Computed values

Within DD-PBE0 on HSE06 geometries, a calcium–germanium defect pair (Ca(Al)–Ge(Al)) in wurtzite AlN (charge -1, spin 1/2, about C1 symmetry, nucleus: N with 3 Al at 1.86 to 1.87 Å and 1 Ge at 1.97 Å, 1.97 Å from the atom with the most spin) (remark: this charge is never the stable one) is found to have an isotropic ¹⁴N hyperfine coupling a of 69.8 MHz, an axial ¹⁴N hyperfine coupling b (A∥ = a + 2b) of 7.09 MHz, a quadrupole coupling eQVzz/h of ¹⁴N of 1.22 MHz and a net spin on the atom (in its Voronoi cell) of 0.154 electrons.